Calculations on a free-standing (001) slab of tetragonal (P42/nmc) ZrO$_2$ with 6 cation layers (Miller indices referred to a 3.6 × 3.6 × 5.2 Å cell, 1 H$_2$O adsorbed per 26 Å² surface cell on each side) with r²SCAN+rVV10 (remark: not checked against measurements; the film left that phase as it relaxed, and what it became depends on the search) yield an average surface M–O_2c bond length of 2.00 angstrom, a mean net Bader charge of surface O coordinated to 2 metal atoms of -1.24 e, an average surface M–O_3c bond length of 2.15 angstrom, a mean net Bader charge of surface O coordinated to 3 metal atoms of -1.36 e, a ⟨M–OH⟩ bond length for surface OH shared by 2 metal centers of 2.17 angstrom and a mean Bader charge of surface μ_2-OH of -0.68 e.

Calculations on a freestanding (101)-oriented Hf$_{0.5}$Zr$_{0.5}$O$_2$ thin film 8 cation layers thick, cut from the ferroelectric orthorhombic Pca2_1 phase (polar axis c, Hf and Zr in alternate planes, with 1 × (O²⁻ added on the positive face and O²⁻ taken off on the negative face) per 37 Å² cell) with r²SCAN+rVV10 (remark: not checked against measurements; it may have no barrier to the lower form; only metastable) yield a ⟨d$_M$–O⟩ for μ_2-O at the positive polar surface of 2.04 angstrom, an avg. Bader charge of O (CN = 2, +P surface) of -1.28 e, a ⟨d$_M$–O⟩ for μ_3-O at the positive polar surface of 2.10 angstrom and an avg. Bader charge of O (CN = 3, +P surface) of -1.28 e.

With r²SCAN+rVV10, we obtain for a freestanding (111)-oriented HfO$_2$ thin film 3 cation layers thick, cut from the ferroelectric orthorhombic Pca2_1 phase (spontaneous polarization along c, positive termination takes up 1 OH⁻ and negative termination 1 H⁺, both per 45 Å²) (remark: not checked against measurements) a ⟨d$_M$–O⟩ for μ_2-O at the positive polar surface of 2.02 angstrom, an avg. Bader charge of O (CN = 2, +P surface) of -1.28 e, a ⟨d$_M$–O⟩ for μ_3-O at the positive polar surface of 2.16 angstrom, an avg. Bader charge of O (CN = 3, +P surface) of -1.33 e, a ⟨d$_M$–O⟩ for μ_4-O at the positive polar surface of 2.18 angstrom and an avg. Bader charge of O (CN = 4, +P surface) of -1.34 e.

Calculations on a free-standing (001) film of 6 cation layers cut from brookite (Pbca) TiO2 (indexed on a 9.2 × 5.4 × 5.1 Å cell, with 2 × (O added as a peroxide) on each face per 50 Å² cell) with r²SCAN+rVV10 (remark: not checked against measurements) yield a ⟨d$_M$–O⟩ for μ_2-O at the lower-E$_{vac}$ surface of 1.82 angstrom, an average QTAIM atomic charge of O coordinated to 2 cations at the surface with the lower vacuum level of -1.06 e, a ⟨d$_M$–O⟩ for μ_3-O at the lower-E$_{vac}$ surface of 1.99 angstrom, an average QTAIM atomic charge of O coordinated to 3 cations at the surface with the lower vacuum level of -1.18 e, a mean bond length of peroxide O bound to 2 cations (at the face with the lower vacuum level) of 2.10 Å and a mean Bader charge of peroxide O bound to 2 cations (at the face with the lower vacuum level) of -0.60 e.